Simulation summary

Calculations on tantalum at a substitutional site in diamond-cubic Ge (Fd$\bar{3}$m) (q = +1, Ta displaced from the lattice site on relaxation, similar to a vacancy–interstitial complex) with HSE (remark: from a small supercell, whose images affect the defect strongly) yield a Ta–Ge distance (5th to 6th nearest Ge among the neighbors of Ta and of its initial site) of 2.66 Å, a Ta–Ge bond-stretching force constant (5th to 6th closest Ge atoms among the neighbours of Ta and of its original site) of 5.3 eV/Å², a Ta–Ge distance (7th to 8th nearest Ge among the neighbors of Ta and of its initial site) of 3.04 Å, a Ta–Ge bond-stretching force constant (7th to 8th closest Ge atoms among the neighbours of Ta and of its original site) of 1.6 eV/Å², a tantalum–germanium separation for the 9th closest Ge in the combined coordination environment of Ta and its unrelaxed site of 3.06 Å and a Ta–Ge bond-stretching force constant (9th closest Ge atom among the neighbours of Ta and of its original site) of 1.4 eV/Å².